Computed values

PBEsol on rescaled r2SCAN geometries run on MoP [P-6m2], unsupported (0001) film with a thickness of 0.8 nm, made, 5-atomic-layer slab, Mo termination on both surfaces, ordered O overlayer adsorbed on the upper one at a coverage of 5.5 atoms/nm², 300 K, current ∥ [1-100] (remark: not checked against measurements) finished: ballistic conductance per unit width at E − EF = -0.2 eV = 7.87 G₀/nm, ballistic conductance per unit width at E − EF = -0.1 eV = 7.74 G₀/nm, ballistic conductance per unit width at E − EF = +0.1 eV = 5.55 G₀/nm, ballistic conductance per unit width at E − EF = +0.2 eV = 5.48 G₀/nm
r²SCAN run on Cu [Fm-3m], unsupported (100) film with a thickness of 5.01 nm, made, 28 atomic layers thick, [001] transport direction, T = 300 K (remark: not checked against measurements) finished: ballistic conductance per unit width at E − EF = -0.2 eV = 67.7 G₀/nm, ballistic conductance per unit width at E − EF = -0.1 eV = 68.9 G₀/nm, ballistic conductance per unit width at E − EF = +0.1 eV = 70.9 G₀/nm, ballistic conductance per unit width at E − EF = +0.2 eV = 71.1 G₀/nm
r²SCAN run on Ir [Fm-3m], unsupported (111) film with a thickness of 1.11 nm, made, 5 atomic planes, ordered array of 7.8 O adatoms per nm² on the upper surface, at 300 K, current flow in the [10-1] direction (remark: not checked against measurements) finished: ballistic conductance per unit width = 21.5 G₀/nm, area-normalized ballistic conductance = 1.50 ×10¹⁵ S/m², ratio of ballistic conductance per cross-sectional area to that of the bulk = 0.748, σ/σ_bulk (same constant τ) = 0.497
r²SCAN run on NiAl [Pm-3m], free-standing 1.86 nm thick (100) film, 13 atomic layers, both faces Al-terminated, 300 K, current along [011] (remark: not checked against measurements) finished: ballistic conductance per unit width = 23.7 G₀/nm, area-normalized ballistic conductance = 0.986 ×10¹⁵ S/m², ratio of ballistic conductance per cross-sectional area to that of the bulk = 0.959, σ/σ_bulk (same constant τ) = 0.939
RPBE on rescaled r2SCAN geometries run on RuAl [Pm-3m], unsupported (110) film with a thickness of 1.05 nm, made, 5 atomic planes, ordered array of 7.9 O adatoms per nm² on the upper surface, at 300 K, current flow in the [001] direction (remark: not checked against measurements; functionals differ widely on its moments) finished: ballistic conductance per unit width = 15.6 G₀/nm, area-normalized ballistic conductance = 1.13 ×10¹⁵ S/m², ratio of ballistic conductance per cross-sectional area to that of the bulk = 0.914, σ/σ_bulk (same constant τ) = 0.595, ballistic conductance ratio G/G_clean (same crystallographic direction) = 1.01
RPBE on rescaled r2SCAN geometries run on Ta [Im-3m], unsupported (110) film with a thickness of 1.17 nm, made, 5 atomic layers thick, [001] transport direction, T = 300 K (remark: not checked against measurements) finished: ballistic conductance per unit width at E − EF = -0.2 eV = 26.5 G₀/nm, ballistic conductance per unit width at E − EF = -0.1 eV = 25.1 G₀/nm, ballistic conductance per unit width at E − EF = +0.1 eV = 22.8 G₀/nm, ballistic conductance per unit width at E − EF = +0.2 eV = 22.1 G₀/nm
RPBE on rescaled r2SCAN geometries run on NiSi [Pnma], unsupported (010) film with a thickness of 1.84 nm, made, 11 atomic planes, ordered array of 3.5 O adatoms per nm² on the upper surface, at 300 K, current flow in the [001] direction (remark: not checked against measurements) finished: ballistic conductance per unit width = 8.28 G₀/nm, area-normalized ballistic conductance = 0.344 ×10¹⁵ S/m², ratio of ballistic conductance per cross-sectional area to that of the bulk = 0.702, σ/σ_bulk (same constant τ) = 0.410, ballistic conductance ratio G/G_clean (same crystallographic direction) = 0.817
RPBE on rescaled r2SCAN geometries run on CoSi2 [Fm-3m], unsupported (100) film with a thickness of 0.71 nm, made, 5-atomic-layer slab, Si termination on both surfaces, ordered N overlayer adsorbed on the upper one at a coverage of 7.1 atoms/nm², 300 K, current ∥ [011] (remark: not checked against measurements) finished: ballistic conductance per unit width at E − EF = -0.2 eV = 4.85 G₀/nm, ballistic conductance per unit width at E − EF = -0.1 eV = 4.90 G₀/nm, ballistic conductance per unit width at E − EF = +0.1 eV = 4.45 G₀/nm, ballistic conductance per unit width at E − EF = +0.2 eV = 4.53 G₀/nm